First-principles data

spinel V3O4, double counting: fixed, bands: r2scan, kelvin: 600; r2SCAN+DMFT at 600 K with a fixed double counting; resistivity change with the assumed scattering rate scaled by 0.1: 8 %; thermoelectric power factor S²σ of the paramagnetic phase at 600 K from DMFT: 4.8 μW/(cm K²); electronic contribution to the thermal conductivity of the paramagnetic phase at 600 K (DMFT): 1.4 W/mK